Computed values

Formula & Space group & Case & Theory & Remark & Calculated band-gap energy [eV] \\
\hline
tetragonal Cs$_2$IF & P4/mmm, no. 123 & - & evGW0@PBEsol & - & 6.81 \\
trigonal LaMnBiO$_6$ & P312, no. 149 & - & hybrid DFT (HSE06) & not the ground state & 3.35 \\
rhombohedral ordered Cd$_{0.4}$Hg$_{0.4}$Zn$_{0.2}$Te & R3m, no. 160 & - & SCAN+rVV10 & - & 0.00 \\
triclinic C$_2$INO & P$\bar{1}$, no. 2 & at p = 8 GPa & DFT (LDA) & - & 0.87 \\
orthorhombic Cu$_2$ZnSnSe$_2$S$_2$ & Cmm2, no. 35 & - & rev-vdW-DF2 & - & 0.00 \\
orthorhombic AlBNP & Pmc2$_1$, no. 26 & - & hybrid DFT (HSE06) & - & 1.65 \\
rhombohedral Nb$_2$Ti$_3$Ir & R$\bar{3}$m, no. 166 & in the unit cell of Zr$_2$Ti$_3$Ir & hybrid DFT (HSE06) & - & 0.00 \\
orthorhombic sodium tetraselenophosphate (Na$_3$PSe$_4$) & Pmn2$_1$, no. 31 & - & DFT (PBEsol) & - & 1.85 \\
monoclinic Sn$_3$Si$_5$GeC$_3$ & Cm, no. 8 & - & hybrid DFT (HSE06) & - & 0.23 \\
monoclinic GdSiO & C2/m, no. 12 & [11$\bar{2}$0] axis strained uniaxially by +2% & DFT (PBEsol) & - & 0.36 \\
orthorhombic La$_3$In$_2$ & Immm, no. 71 & - & hybrid DFT (HSE06) & - & 0.00 \\
trigonal Ga$_7$AlN$_5$As$_3$ & P3m1, no. 156 & biaxially strained by -1.5% in the (0001) plane & hybrid DFT (HSE06) & - & 0.00 \\